Computed values

ordered W<sub>0.2</sub>Mo<sub>0.8</sub>C (P-6m2, no. 187) | DFT (PBEsol) | lowest optical phonon at the zone centre (negative if imaginary) 114.1 cm⁻¹ | resistivity from phonons at 300 K (in the basal plane) 7.706 μΩ cm | resistivity from phonons at 300 K (along c) 10.13 μΩ cm | electron-phonon coupling constant λ 0.169 | electrons' mean free path at 300 K 23.06 nm
titanium (P6/mmm, no. 191), -1.5% uniaxial strain parallel to [0001] | DFT (PBEsol) | lowest optical phonon at the zone centre (negative if imaginary) 147.4 cm⁻¹
Sc<sub>2</sub>Sr<sub>2</sub>O<sub>2</sub>S<sub>3</sub> (C2/m, no. 12) | DFT (r2SCAN) | lowest optical phonon at the zone centre (negative if imaginary) 92.53 cm⁻¹ | mean electronic relative permittivity 4.967 | long-wavelength refractive index (mean over directions) 2.229
ordered PtSe<sub>0.5</sub>S<sub>0.5</sub> (Fmmm, no. 69), -0.75% uniaxial strain parallel to [100] | hybrid DFT (HSE06) | lowest optical phonon at the zone centre (negative if imaginary) 83.41 cm⁻¹
ordered SnS<sub>1.5</sub>Se<sub>0.5</sub> (P-1, no. 2) | rVV10 | lowest optical phonon at the zone centre (negative if imaginary) 59.60 cm⁻¹
Rb<sub>3</sub>TeF (Pm-3m, no. 221), biaxial ε<sub>∥</sub> = +1%, (001) plane | DFT (r2SCAN) | lowest optical phonon at the zone centre (negative if imaginary) 47.33 cm⁻¹
Zn5SSe4 (R3m), +2.4% biaxial strain in the (11-20) plane, other dimensions held | DFT (r2SCAN) | lowest optical phonon at the zone centre (negative if imaginary) 39.74 cm⁻¹
Ga<sub>2</sub>In<sub>2</sub>BAs<sub>5</sub> (I-4m2, no. 119), +1.5% uniaxial strain parallel to [110] | GFN1-xTB (tight binding) | lowest optical phonon at the zone centre (negative if imaginary) -31.44 cm⁻¹
In3AlN3As (P3m1) | hybrid DFT (HSE06) | lowest optical phonon at the zone centre (negative if imaginary) 54.30 cm⁻¹
RuTiK<sub>2</sub>O<sub>6</sub> (Amm2, no. 38) | DFT (PBEsol) | lowest optical phonon at the zone centre (negative if imaginary) 76.45 cm⁻¹
AuAgSr<sub>2</sub>O<sub>4</sub> (C2/m, no. 12) | MACE-MPA-0 (machine-learned potential) | lowest optical phonon at the zone centre (negative if imaginary) 63.15 cm⁻¹
ordered Sn<sub>0.3</sub>Si<sub>0.7</sub> (I-4m2, no. 119) | hybrid DFT (HSE06) | lowest optical phonon at the zone centre (negative if imaginary) 39.68 cm⁻¹